First-principles data

formula  symmetry  system  method  distance between C and its nearest neighbor N in the +5 charge state [Å]  off-center distance of the C dopant, charge state +5 [Å]
Ta3N5  Cmcm  point defect C_N, Wyckoff position 4c, coordinated by 4 Ta at an average distance of 2.14 Å  r²SCAN  1.35  2.21